Computed values

Sr$_{2}$SiS$_{4}$(011) surface (space group P2$_{1}$) by r2SCAN+rVV10 -> surface energy 0.46 J/m2
In$_{2}$Ag$_{3}$(01$\bar{1}$2) surface (space group P$\bar{3}$m1) by r2SCAN -> surface energy 0.83 J/m2